First-principles data

6H-zinc sulfide in P6₃mc, neutral Zn on the S site (site 1 of 3), periodic cell with 36 atoms
functional: PBEsol
remark: doubtful: the moment doesn't fit the electron count, so bands are partly filled on this k-mesh
M_tot per cell: 1.875 μ_B
largest atomic spin magnetic moment: 0.263 μ_B

In₂AlN₃ in P3m1, neutral missing Al atom, periodic cell with 24 atoms
functional: r2SCAN
M_tot per cell: 3 μ_B
largest atomic spin magnetic moment: 0.579 μ_B

GaAlInN₃ in P3m1, C-for-N substitution (next to 3 Ga and 3 In), 16.7% C doping
functional: PBEsol
remark: doubtful
M_tot per cell: 0.210 μ_B
largest atomic spin magnetic moment: 0.086 μ_B

InOF in Fddd, Zn substituting for In, 1 in 8
functional: PBE
M_tot per cell: 0.929 μ_B
largest atomic spin magnetic moment: 0.144 μ_B

NaLiNb₂O₆ in R3, neutral missing Li atom, periodic cell with 40 atoms
functional: PBE
M_tot per cell: 0.971 μ_B
largest atomic spin magnetic moment: 0.067 μ_B

CdPtF₆ in R3̄, Ga-for-Cd substitution, 1 of 4 replaced
functional: PBE
remark: doubtful
M_tot per cell: 1 μ_B
largest atomic spin magnetic moment: 0.506 μ_B

SrHfO3 in Cmcm, N substituting for O (site 3 of 3), 4.17% N
functional: PBEsol
M_tot per cell: 1 μ_B
largest atomic spin magnetic moment: 0.472 μ_B

ordered Si₁.₅Ge₁.₅N₄ in Pm, C-for-N substitution (site 5 of 8), 12.5% C doping
functional: PBE+D3
M_tot per cell: 1 μ_B
largest atomic spin magnetic moment: 0.838 μ_B

Zn₂GaAl₃O₈ in R3̄m, neutral Zn on the Al site, periodic cell with 28 atoms
functional: r2SCAN+D3(BJ)
M_tot per cell: 1 μ_B
largest atomic spin magnetic moment: 0.121 μ_B

MgZn₂O₃ in Cmc2₁, N-for-O substitution (site 2 of 3), 4.17% N doping
functional: PBE
M_tot per cell: 1 μ_B
largest atomic spin magnetic moment: 0.467 μ_B

Ga₂Al₂GeO₈ in Cm, neutral missing Ga atom (4-fold site), periodic cell with 26 atoms
functional: PBE+D3
M_tot per cell: 3 μ_B
largest atomic spin magnetic moment: 0.420 μ_B

Mg4TeSe3 in R3m, Br substituting for Se (site 1 of 3), under -3% of biaxial strain in the (0001) plane (on the ordered crystal's own axes), 1 in 12
functional: r2SCAN
remark: doubtful
M_tot per cell: 0.384 μ_B
largest atomic spin magnetic moment: 0.009 μ_B

zirconia in Ccce, Bi-for-Zr substitution, +2% biaxial strain in the (110) plane, 1/8 doping
functional: r2SCAN
M_tot per cell: 1 μ_B
largest atomic spin magnetic moment: 0.172 μ_B

Al₃NO₃ in R3̄m, neutral N self-interstitial, periodic cell with 28 atoms
functional: RPBE
M_tot per cell: 1 μ_B
largest atomic spin magnetic moment: 0.452 μ_B

Bi₂AlFeO₆ in R3, Sc-for-Fe substitution, 1 of 4 replaced
functional: PBEsol
remark: not the ground state
M_tot per cell: 15 μ_B
largest atomic spin magnetic moment: 3.944 μ_B

Al₆P₂AsSb₃ in Pmm2, Ru-for-Al substitution (site 5 of 6), 1 of 24 replaced
functional: r2SCAN
remark: doubtful
M_tot per cell: 1 μ_B

spinel magnesium indium oxide in Fd3̄m, neutral H interstitial, periodic cell with 28 atoms
functional: r2SCAN
remark: doubtful
M_tot per cell: 0.213 μ_B
largest atomic spin magnetic moment: 0.027 μ_B

ordered Ge₀.₈₇₅Si₀.₁₂₅ in P3m1, neutral missing Si atom, periodic cell with 32 atoms
functional: PBEsol
remark: doubtful
M_tot per cell: 0.201 μ_B
largest atomic spin magnetic moment: 0.011 μ_B

Ba₃ZrSn₂O₉ in P4/mmm, neutral missing Sn atom, periodic cell with 30 atoms
functional: PBE
M_tot per cell: 3.999 μ_B
largest atomic spin magnetic moment: 0.506 μ_B

Ge₂PBr, Li-for-Ge substitution (3-fold site) in a sheet, 12.5% Li doping
functional: PBEsol
remark: doubtful
M_tot per cell: 0.250 μ_B
largest atomic spin magnetic moment: 0.035 μ_B

InGa₄AlAs₆ in P3m1, neutral Al on the As site (site 3 of 6), periodic cell with 36 atoms
functional: PBEsol
M_tot per cell: 0.091 μ_B
largest atomic spin magnetic moment: 0.007 μ_B

PbAlS₂F in P4/mmm, neutral Pb on the S site, periodic cell with 30 atoms
functional: LDA
remark: doubtful
M_tot per cell: 0.365 μ_B
largest atomic spin magnetic moment: 0.122 μ_B

HfZrSi₂O₈ in I4̄m2, Bi-for-Si substitution (site 2 of 2), 1 of 6 replaced
functional: AM05
M_tot per cell: 1 μ_B
largest atomic spin magnetic moment: 0.266 μ_B

Cd₂Hg₂SeTe₃ in P3m1, As-for-Se substitution, 1 of 4 replaced
functional: PBEsol
remark: doubtful
M_tot per cell: 0.293 μ_B
largest atomic spin magnetic moment: 0.015 μ_B